According to r²SCAN, SrPtWO6 (P312) has a theoretical widest band gap in the vicinity of the Fermi level of 2.223 eV and a theoretical occupied-unoccupied gap of 2.223 eV.
At the optB88-vdW level, the (11-20) surface of GaAl5 (P-6m2) (7.1 Å film) (remark: doubtful) shows a density of electronic states g(E) within roughly 0.2 eV on either side of the Fermi level of 0.561 states/eV per atom.